Simulation summary

monoclinic SnGe₂SiO₈ (C2/m, no. 12) by r2SCAN meta-GGA → hole effective mass (harmonic mean over directions) 1.392 m₀
orthorhombic RbK₃I₄ (Cmmm, no. 65) by r2SCAN meta-GGA → hole effective mass (harmonic mean over directions) 1.133 m₀
orthorhombic Cu₂Na₄RbCsS₄ (Cmmm, no. 65) by r²SCAN+D4 → hole effective mass (harmonic mean over directions) 1.705 m₀
Ba2Al3GaO8 (P1) by r2SCAN meta-GGA → hole effective mass (harmonic mean over directions) 1.736 m₀, maximum zone-centre vibrational frequency of the computational cell 926.3 cm-1, mixing energy relative to BaAl₂O₄ and BaGa₂O₄ in the Ama2 structure 2.710 meV atom⁻¹